Calculated properties

| crystal | case | method | average distance between the defect C and its 3 neighbouring Si atoms in a supercell of 64 lattice sites sampled at a single k-point [Å] |
|---|---|---|---|
| diamond cubic Si | C(Si)–In(Si) pair, trigonal C_3v center, charge q = -1 | HSE06 at r²SCAN's lattice | 1.954 |